{"formula": "rutile-structured TiO₂ with Ti-site co-substitution of 2 In and 1 Mo per 16-f.u. supercell", "case": "minimum-energy configuration among those examined, no residual stress, sp. gr. P1, rutile parent-cell axes (a ≤ b)", "xc": "r²SCAN+rVV10", "remark": "not checked against measurements; the rutile cell can't hold a distortion that may lower it; undoped rutile TiO2 comes out much too soft; includes local shifts around the defects", "polar displacement parallel to a averaged over titanium sites [Å]": 0.024, "average polar displacement of Ti along b [Å]": 0.036, "mean Ti polar displacement ⟨uc⟩ [Å]": 0.039, "point-charge polarization with formal ionic charges [μC cm⁻²]": 11.5}